Computed values

When monoclinic NbMnCa2O6 [P21/m] is calculated with r2SCAN+U, the shear modulus G is 83.3 GPa, the Young's modulus is 212 GPa, the Poisson ratio (ν) is 0.27, the density is 4.57 g/cc, the bulk modulus of elasticity is 154 GPa and the universal anisotropy index (5G_V/GR + KV/KR − 6) is 0.27. We ran r²SCAN on cubic NbTmBa2O6 [Fm-3m] and found that its shear modulus G is 93.3 GPa, its Young's modulus is 233 GPa, its Poisson ratio (ν) is 0.25, its density is 7.10 g/cc, its bulk modulus of elasticity is 155 GPa and its universal anisotropy index (5G_V/GR + KV/KR − 6) is 0.15. We ran r²SCAN on triclinic Er(ClO4)3·H2O [P-1] and found that its shear modulus G is 12.4 GPa, its Young's modulus is 31.7 GPa, its Poisson ratio (ν) is 0.28, its density is 3.40 g/cc, its bulk modulus of elasticity is 20.5 GPa and its universal anisotropy index (5G_V/GR + KV/KR − 6) is 2.8. When ScHf5P6 [C2/m] is calculated with r²SCAN, the shear modulus G is 85.6 GPa, the Young's modulus is 214 GPa, the Poisson ratio (ν) is 0.25, the density is 8.67 g/cc, the bulk modulus of elasticity is 143 GPa and the universal anisotropy index (5G_V/GR + KV/KR − 6) is 1.3. When tetragonal Zn2V5 [I4/mmm] is calculated with r²SCAN, the shear modulus G is 59.4 GPa, the Young's modulus is 155 GPa, the Poisson ratio (ν) is 0.30, the density is 6.55 g/cc, the bulk modulus of elasticity is 130 GPa and the universal anisotropy index (5G_V/GR + KV/KR − 6) is 0.20. We ran r²SCAN on orthorhombic Ga4Ru3Ni [Pmmm] and found that its shear modulus G is 100 GPa, its Young's modulus is 260 GPa, its Poisson ratio (ν) is 0.29, its density is 10.1 g/cc, its bulk modulus of elasticity is 211 GPa and its universal anisotropy index (5G_V/GR + KV/KR − 6) is 0.07. We ran r²SCAN on tetragonal PdRb2H4 [P42/mnm] and found that its shear modulus G is 6.6 GPa, its Young's modulus is 17.1 GPa, its Poisson ratio (ν) is 0.30, its density is 3.17 g/cc, its bulk modulus of elasticity is 14.2 GPa and its universal anisotropy index (5G_V/GR + KV/KR − 6) is 0.10. We ran r2SCAN+U on triclinic Nb4Ta4Mn4MgO24 [P1] and found that its shear modulus G is 61.4 GPa, its Young's modulus is 161 GPa, its Poisson ratio (ν) is 0.31, its density is 6.52 g/cc, its bulk modulus of elasticity is 138 GPa and its universal anisotropy index (5G_V/GR + KV/KR − 6) is 0.36.